DFT results

At the r2SCAN+rVV10 level, a neutral Mg vacancy in MgCdSTe (space group I212121) (32-atom cell) (remark: doubtful) shows a net spin magnetic moment per cell of 0.425 Bohr magnetons and a maximum spin magnetic moment on a single atom of 0.128 Bohr magnetons.
According to AM05, YSc6Se7S (space group P1, triclinic) (two solute atoms near each other) (remark: doubtful: it includes the strain energy of another functional's geometry) has a pair interaction energy E_int (negative values indicate attraction) of 0.259 eV.
At the MGGAC level, the Hf3IrAl3Si2 (10-10) surface (space group P-62m, hexagonal) (22.7 Å thin film) shows a vacuum work function of 3.7 eV.
According to HSE06, Ba2CrO3F (space group P4/nmm, tetragonal) has a maximum spin magnetic moment on a single atom of 2.500 Bohr magnetons.
According to HSE06, the Mg3La3AuIn2 (10-10) surface (space group P-62m, hexagonal) (19.9 Å thin film) has a computed E_g of 0.0 eV.
At the r2SCAN level, Sn substituting for In (site 1 of 3) in In5Ga2N7 (space group I-4m2) (10% Sn) shows an a-axis lattice constant of 3.430 Å, a lattice parameter c of 34.16 Å, an average distance from the dopant site to its 4 nearest neighbors of 2.090 Å and a relative change in volume per atom of 0.433 %.
At the PBEsol level, a Ni_Au center in Pd9Au2Ag (space group P4/mmm, tetragonal) (substituted fraction x = 1/4) (remark: doubtful) shows a net spin magnetic moment per cell of 1.857 Bohr magnetons.
At the vdW-DF2 level, the In2MnNiO6 (010) surface (space group P2_1/c, monoclinic) (10.6 Å thin film) shows a VBM depth below vacuum of 6.1 eV.
At the mBEEF level, a neutral Al vacancy (next to 2 N) in Ga4Al4N5As3 (space group Cm) (32-atom cell, from the pure elements) (remark: doubtful: it includes the strain energy of another functional's geometry) shows an E_form of 2.7 eV.
According to r2SCAN, a Ca_Mg center in BaMgGa (space group P4/nmm, tetragonal) (substituted fraction x = 1/8) has a N(E) within ~0.4 eV of E_F of 0.738 states/eV per atom.
At the r2SCAN level, In substituting for Pb in K2H6PbO6 (space group R-3) (1 in 4) shows an a-axis lattice constant of 6.631 Å, a lattice parameter c of 12.79 Å, an average distance from the dopant site to its 6 nearest neighbors of 2.154 Å and a relative change in volume per atom of -0.740 %.
At the PET-OMat-S (machine-learned potential) level, a Ge_In center in Y6In2N (space group Fm-3m, cubic) (substituted fraction x = 1/8) shows a substitution energy of 0.0 eV.
According to r2SCAN, Cu substituting for Ta (3-fold site) in Ba5Ta4O15 (space group P-3m1) (1 in 4) has an a-axis lattice constant of 5.728 Å, a lattice parameter c of 11.85 Å, an average distance from the dopant site to its 3 nearest neighbors of 1.814 Å and a relative change in volume per atom of -2.427 %.
At the HSE06 level, TeSe2O6 (space group P2_1/c, monoclinic) shows an onset energy of strong light absorption (abs. coeff. 10/μm) of 3.358 eV, a spectral reflectance at 589 nm of 15.34 %, a real part of the complex refractive index at 589 nm of 2.288, an Im(ñ) at 589 nm of 0.000, a real part of the complex refractive index at 193 nm of 2.012 and an Im(ñ) at 193 nm of 0.990.
According to PBEsol, Hf4Ta4Mn7Ru (space group P-43m) has a computed E_g of 0.0 eV.
According to rev-vdW-DF2, a neutral V_Pd center in Pd2Se3 (space group R-3c, rhombohedral) (30-atom simulation cell, Se-rich chemical potentials) (remark: doubtful: it includes the strain energy of another functional's geometry) has an E_form of 0.0 eV.
According to PBEsol, the Sc2GeTe (11-20) surface (space group R3m, rhombohedral) (5.9 Å thin film) has a nearest-neighbor distance averaged over all atoms of 2.668 Å, a slab thickness d between the centres of the outermost atoms of 4.245 Å and a shortest interatomic distance of 2.574 Å.
At the HSE06 level, GdVO3 (space group Pnma) (remark: not the ground state; doubtful) shows a computed E_g of 2.0 eV.
According to r2SCAN, Y3Cu9ZnGa5 (space group C2/m, monoclinic) (two solute atoms near each other) has a minimum Zn–Zn separation of 2.997 Å.
At the PBEsol level, a slab model of the (001) surface of LaRuIn4 (thickness ≈ 15 Å, indices referred to the ordered cell, Al substituted for the outermost In) shows a nearest-neighbor distance averaged over all atoms of 2.783 Å, a vertical distance between the top and bottom atoms of 12.60 Å and a shortest interatomic distance between a substituted site and the remainder of the film of 2.675 Å.
According to LDA, the (11-20) surface of MgCd3ZnTe5 (space group R3m) (6.8 Å film) has a VBM depth below vacuum of 5.5 eV.
At the DD-RSH-CAM level, a Cu_Mg center in Mg6SnO8 (space group Fm-3m, cubic) (substituted fraction x = 1/24) shows a computed widest gap in the density of states around E_F of 7.431 eV, a computed energy gap between occupied and unoccupied states of 7.431 eV, a net spin magnetic moment per cell of 1 Bohr magnetons and a maximum spin magnetic moment on a single atom of 0.896 Bohr magnetons.
According to PBEsol+DMFT, the MoInO4 (010) surface (space group Cmmm, orthorhombic) (10.2 Å thin film) has a largest persistent d-electron local moment in the paramagnet of 0.928 Bohr magnetons and a largest unscreened (instantaneous) d-shell local moment of 1.668 Bohr magnetons.
According to PBEsol, TaV2Mn3 (space group P4/mmm) has a cell volume per atom of 12 Å³ per atom.